Computed values

crystal & space group & system & experiment & functional & result \\
\hline
Pb3SSeTe & P3m1, no. 156 & - & - & MACE-MPA-0 (machine-learned potential) & formation energy -0.51 eV/atom \\
Al$_3$Ni$_3$WTi & R3m & strained +1.2% in shear between [11$\bar{2}$0] and [0001] & - & EAM (force field) & E$_{strain}$ 0.054 meV per atom; shear stress σ$_s$ 0.101 GPa \\
AlInAsSb & R3m & - & - & SevenNet-0 (machine-learned potential) & volume 29.9 Å³/atom \\
SnSi$_3$Ge$_4$ & Pmm2 & ε$_{biax}$ = +2% in the (001) plane & - & PET-OMat-S (machine-learned potential) & E$_{strain}$ 6.378 meV per atom; average of the two in-plane principal stresses (tension taken as positive) 2.106 GPa \\
Pt & Fm-3m & - & shear modulus = 60.9 GPa (fcc), Young's modulus = 170 GPa (polycrystal, wire), C11 = 346.7 GPa (cubic, single crystal), C12 = 251 GPa (fcc) & PBEsol & DOS near E$_F$ (about ±0.2 eV) 1.765 states/eV per atom; Fermi velocity averaged over the Fermi surface 4.375 10⁵ m/s; Voigt–Reuss–Hill shear modulus 64.59 GPa; VRH-averaged elastic modulus E 180.4 GPa; c$_{11}$ 360.4 GPa; c$_{12}$ 256.3 GPa \\
Cd$_2$Ta$_3$Sc$_3$ & P$\bar{4}$m2 & - & - & PBEsol & theoretical bandgap energy 0.00 eV \\
Ga$_6$Al$_2$Te$_3$Se$_3$S$_2$ & Pm & P = 6 GPa & - & PBEsol+D3(BJ) & theoretical bandgap energy 0.38 eV \\
SnSiO$_4$ & C2 & uniaxially strained by -3% along [001] & - & PBE & maximum first-shell bond length around silicon 1.641 Å; strain averaged over the two transverse directions 0.357 % \\